crystal  symmetry  case  theory  remark  result  observed
AgLi4I5  No. 160  -  HSEsol  -  computed least direct gap 3.63 eV; density 3.96 g/cm³; energy above competing phases 1 meV/atom  -
Fe3Na2As4  No. 72  -  DFT (r2SCAN)  -  density 5.00 g/cm³; energy above competing phases 70 meV/atom; cohesive energy 3.32 eV/atom; states at Fermi level 0.30 per eV per atom  -
InKTe  No. 63  -  HSEsol  -  computed least direct gap 0.35 eV; computed band gap with spin-orbit coupling 0.32 eV; density 4.39 g/cm³; energy above competing phases -2 meV/atom  -
orpiment (As2S3)  P21/c  -  r2SCAN+D4  -  density 3.41 g/cm³; energy above competing phases -26 meV/atom  density 3.43 g/cm³ (monoclinic)
GaNaSe2S2  No. 1  -  r2SCAN+rVV10  -  formation energy -0.56 eV/atom  -
Sc2Ta6Be2C9  R-3m  -  DFT (r2SCAN)  -  density 10.66 g/cm³; energy above competing phases 46 meV/atom; cohesive energy 7.62 eV/atom; states at Fermi level 0.20 per eV per atom  -
cadmium(II) selenide  No. 225  -  hybrid DFT (HSE06)  -  computed band gap 0.35 eV  CdSe (phase not stated): band gap 1.74 eV (direct, approximate)
Tl4SiS4  No. 9  -  DFT-PBE  -  density 5.93 g/cm³; energy above competing phases -23 meV/atom; cohesive energy 3.30 eV/atom  Tl4SiS4 (monoclinic): density 6.59 g/cm³ (calculated from lattice parameters, X-ray)
InNi2Er2  No. 127  -  DFT (r2SCAN)  -  formation energy -0.55 eV/atom  -
CdRaSiTe4  No. 3  -  HSE06+D3  -  net magnetic moment 0.00 μB/atom  -
L21 HfCo2Si  -  -  DFT (r2SCAN)  -  largest atomic moment 1.18 μB; magnetisation 0.45 T; size of the spin polarisation at Fermi level 100 %; lead of parallel spins over the best other order 146 meV per magnetic atom  -
TcCs2F6  No. 164  -  DFT (r2SCAN)  -  density 4.68 g/cm³; energy above competing phases -63 meV/atom; cohesive energy 4.32 eV/atom  -
Mg5Pb2Se7  No. 166  -  r2SCAN+rVV10  -  bulk modulus 63 GPa  -
PbO4H4  No. 7  -  r2SCAN+rVV10  -  density 5.50 g/cm³; energy above competing phases 56 meV/atom; cohesive energy 3.65 eV/atom  -
CsCoCl3  P63/mmc  -  DFT-PBE  -  density 3.51 g/cm³; energy above competing phases 3 meV/atom; cohesive energy 3.24 eV/atom; states at Fermi level 0.46 per eV per atom  -
PtNiLa2  No. 38  -  DFT (r2SCAN)  -  formation energy -0.76 eV/atom  -
RuNiLaBaO6  No. 146  -  DFT (r2SCAN)  -  net magnetic moment 0.00 μB/atom  -
BiLu3O4Cl4  No. 99  -  r2SCAN+rVV10  -  density 7.88 g/cm³; cohesive energy 5.67 eV/atom  -
Mn2BiSrO6  No. 107  -  DFT (r2SCAN)  -  density 7.19 g/cm³; cohesive energy 4.91 eV/atom; states at Fermi level 0.10 per eV per atom  -
MnLi2OS  No. 74  -  DFT (r2SCAN)  -  computed band gap 1.39 eV  -
Ni2In5Sn  P-4m2  -  DFT (r2SCAN)  -  computed band gap 0.00 eV  -
Cr2BiLiO6  No. 146  -  DFT (r2SCAN)  -  density 6.59 g/cm³; energy above competing phases 157 meV/atom; cohesive energy 4.66 eV/atom; states at Fermi level 0.36 per eV per atom  -
La2MnAlO6  Pmc21  -  r2SCAN+U  the magnetic order is undecided  largest atomic moment 3.44 μB; magnetisation 0.40 T; size of the spin polarisation at Fermi level 100 %; lead of parallel spins over the best other order 0.0 meV per magnetic atom  -
Os3ScY2  No. 194  spin polarization neglected  DFT (r2SCAN)  -  density 11.50 g/cm³; cohesive energy 6.36 eV/atom; states at Fermi level 1.16 per eV per atom  -
Y3RbTe5  No. 12  -  r2SCAN+rVV10  -  net magnetic moment 0.00 μB/atom  -
VTaTh2N6  No. 14  -  hybrid DFT (HSE06)  -  computed band gap 0.51 eV  -
YBi2O4Cl  P4/mmm  -  hybrid DFT (HSE06)  -  computed least direct gap 2.87 eV; density 7.54 g/cm³; energy above competing phases -76 meV/atom  -
UHf2Mo2  R-3m  -  DFT-PBE  -  largest atomic moment 0.24 μB; magnetisation 0.03 T; size of the spin polarisation at Fermi level 17 %; lead of parallel spins over the best other order 0.0 meV per magnetic atom  -
Mo6TlS8  No. 148  -  DFT (r2SCAN)  -  density 5.86 g/cm³; energy above competing phases 35 meV/atom; cohesive energy 4.74 eV/atom; states at Fermi level 0.67 per eV per atom  -
B2 RhY  No. 221  -  DFT-PBE  -  formation energy -0.83 eV/atom  formation enthalpy -152 kJ/mol, or -0.789 eV/atom (298 K, high temperature calorimetry)
BiFeO4  I41md  -  r2SCAN+U  -  density 7.49 g/cm³; energy above competing phases 43 meV/atom  -
Ni2CsSe2  No. 65  -  DFT (r2SCAN)  -  largest atomic moment 0.95 μB; magnetisation 0.00 T; size of the spin polarisation at Fermi level 0.0 %; lead of parallel spins over the best other order -19 meV per magnetic atom  -